Q: What does r2SCAN+rVV10 give for a loss peak (mostly the antisymmetric Si-O stretch of O bonded to two Si) in the infrared difference spectrum (after less before, reacting groups only, field normal to the surface, 20 cm-1 line width) of the step O-SiMe3* + Si2Cl6 → O-Si(SiCl3)Cl2* + SiMe3Cl (earlier: SiMe3(NMe2) binds at O-H and loses NMe2 as HNMe2; SiCl3 = trichlorosilyl) on α-cristobalite SiO2(101) surface with 4.9 single silanol groups per nm² (slab model with a cell area of 1.6 nm²) (remark: such values missed their lab check in r2SCAN+rVV10; the product may have lower forms)?
A: The harmonic wavenumber is 1085 cm⁻¹.